Computed values

formula; symmetry; case; method; remark; result
Y4Te3S4; C2/m; +1.2% shear strain between [100] and [010]; r2SCAN meta-GGA; -; "energy relative to the unstrained cell 0.301 meV/atom; shear stress 0.288 GPa"
Ca2OPo; P4/nmm; -; HSE06 hybrid DFT; doubtful; hole mass (harmonic mean over directions) 0.379 m_e
ZrTi5Te4; Cmmm; -; optB88-vdW; -; density of states within about 0.4 eV of the Fermi level 0.838 states/eV per atom
V4AuC2S; P-6m2; -; GGA-PBEsol; -; formation energy -0.66 eV/atom
Hf2TiTe6; P-3m1; +1% biaxial strain in the (0001) plane; r2SCAN+D3(BJ); without LO-TO splitting; highest zone-center phonon frequency 247 cm-1
InGaSTe2; Cc; -; GGA-PBEsol; -; volume 30.4 Å³/atom
K4PdPtH4; Cmmm; -; r2SCAN meta-GGA; -; formation energy -0.35 eV/atom
Ga2Al5As5P2; R3m; -; HSE06 hybrid DFT; -; calculated band gap 2.10 eV
CaAuF5; P-1; -; DD-RSH-CAM; -; calculated smallest direct gap 8.946 eV
Ga3AlN3P; R3m; +1% biaxial strain in the (0001) plane; M05; -; calculated smallest direct gap 1.768 eV
VNb3; Fm-3m; -; r2SCAN meta-GGA; -; "density of states within about 0.2 eV of the Fermi level 1.503 states/eV per atom; mean Fermi velocity 4.612 10⁵ m/s; Drude plasma energy (mean over directions) 7.982 eV; resistivity times mean free path, ρλ (mean over directions) 4.332 10⁻¹⁶ Ω m²"
BiSbV2O8; P2; -; GGA-PBEsol; -; mean electron effective mass 1.20 m_e
YAu2Al3; P6/mmm; -; GGA-PBEsol; -; "resistivity times mean free path, ρλ (in the basal plane) 13.91 10⁻¹⁶ Ω m²; resistivity times mean free path, ρλ (along c) 18.12 10⁻¹⁶ Ω m²; Poisson's ratio (Hill average) 0.290; longitudinal speed of sound in a polycrystal 4.700 km/s; transverse speed of sound in a polycrystal 2.554 km/s; elastic Debye temperature 321.9 K"
ScAuTe2; R-3m; -; PET-OMat-S (machine-learned potential); -; "elastic constant C44 4.19 GPa; Poisson's ratio (Hill average) 0.380"
Ni7Au; Fm-3m; -; PBEsol+SOC; -; "density of states within about 0.2 eV of the Fermi level 1.712 states/eV per atom; largest spin moment on one atom 0.674 μB; largest orbital moment on one atom, in size 0.062 μB"
Mg2CdZnTe4; I-42m; -; r2SCAN meta-GGA; without LO-TO splitting; highest zone-center phonon frequency 263 cm-1